First-principles data

| Formula | Case | Functional | Remark | Bond length O-C [Å] | Bond length O-Hf [Å] | Height above the adsorbate-free surface's top heavy atom [Å] |
|---|---|---|---|---|---|---|
| amorphous SiO2 surface at a coverage of 4.1 OH per nm² | O atom (bonded to C and Hf; one of 3 alike) of intact adsorbed Hf(OMe)4, θ = 0.69 nm⁻² | r2SCAN+rVV10 | one small patch, and a learned potential made the glass; the surface is metastable, as it has a lower form | 1.40 | 1.89 | -1.9 |